[r²SCAN] MgVI4, neutral I vacancy (Vac_I) (next to 1 Mg and 2 V) in a sheet, 36-atom cell: electron affinity = 3.30 eV
[LDA] BeTlCl3 (C2/m), (110) surface, 13.5 Å film: electron affinity = 2.80 eV
[HSEsol] scandium oxide bromide (ScOBr) (Pmmn), sheet, 3 layers: electron affinity = 3.36 eV
[r²SCAN-L] ScTaS4 (P2/m), sheet, 1 layer: electron affinity = 5.84 eV
[HISS] BaAgSn (P2_13), (001) face, 7.3 Å film: electron affinity = 2.21 eV
[HSE06] La2PAs (P4/mmm), (110) surface, 9.1 Å film (remark: doubtful: this k-mesh is coarse for a metal): electron affinity = 3.70 eV
[HSE12] KScO2 (P6_3/mmc), (11-20) face, 6.4 Å film: electron affinity = 0.65 eV
[r²SCAN] Ti2FeCoSb2 (I-42d), (110) face, 4.1 Å film: electron affinity = 3.94 eV
[r²SCAN] B2S2O9, neutral O vacancy (V_O) (site 5 of 5) in a sheet, 52-atom cell (remark: doubtful): electron affinity = 2.61 eV
[r²SCAN] ordered Ba0.25Ca0.75Se (P4/mmm), (110) face, 9.2 Å film: electron affinity = 2.06 eV
[rVV10] Co2TeO3Cl2 (P2_1/m), sheet, 1 layer: electron affinity = 6.22 eV
[r²SCAN+D3(BJ)] AuGaS2 (R-3m), (11-20) face, 7.2 Å film: electron affinity = 4.00 eV
[LDA] ordered Sn0.25Si0.25Ge0.5 (Imm2), (110) face, 3.9 Å film, hydrogen-capped: electron affinity = 3.04 eV
[r²SCAN] MgLaNO (Pca2_1), (100) face, 11.4 Å film: electron affinity = 1.67 eV
[r²SCAN+D3(BJ)] Sb6STe8 (Cm), sheet, 1 layer (remark: doubtful): electron affinity = 4.35 eV
[WC] Cs2RhF4Cl2 (I4/mmm), (100) surface, 6.9 Å film: electron affinity = 5.71 eV
[rVV10] HfSnPtSe6 (R3), sheet, 1 layer: electron affinity = 5.09 eV
[PBEsol+D3] ordered In0.2Al0.8N (I-4), (100) face, 3.5 Å film: electron affinity = 5.32 eV
[r²SCAN+D3(BJ)-ATM] Cd5S3Te2 (Imm2), (100) surface, 8.6 Å film: electron affinity = 3.94 eV
[HSE06] NaAuC2 (P4/mmm), (110) surface, 10.5 Å film: electron affinity = 3.65 eV
[r²SCAN] SrReO3 (C2/m), (110) face, 15.6 Å film: electron affinity = 2.61 eV
[r²SCAN] Rb2PdO2 (Immm), (010) face, 6.1 Å film: electron affinity = 0.54 eV
[PBEsol] HCdOF, (010) film, about 11 Å thick (on the ordered crystal's own axes), with Cl for the outermost F: electron affinity = 5.25 eV
[HSE12s] Mg2ZnO3, (001) film, about 13 Å thick ({100} on the underlying cubic axes), with Hg for the outermost Zn: electron affinity = 2.99 eV
[r²SCAN] Ba2TbNbO6 (I4/m), (100) face, 5.9 Å film: electron affinity = 1.44 eV
[MS1] BiSb3Se6 (P2_1/m), (100) face, 11.4 Å film: electron affinity = 4.46 eV
[r²SCAN] K3F2Br (Immm), (100) face, 4.3 Å film: electron affinity = 0.71 eV
[GAM] Ni2PtF8 (C2/m), (001) face, 4.2 Å film (remark: not the ground state): electron affinity = 6.10 eV
[HISS] Cr2CoB2 (P4/mbm), (101) face, 5.2 Å film (remark: doubtful): electron affinity = 3.75 eV
[HSE06] MgCu2Se2 (R-3m), (10-11) face, 10.0 Å film: electron affinity = 4.07 eV
[HISS+SOC] In3BAs2Sb2 (Cm), (010) face, 10.5 Å film: electron affinity = 3.86 eV
[r²SCAN+SOC] SrTiN2 (P4/nmm), (100) face, 17.3 Å film: electron affinity = 2.14 eV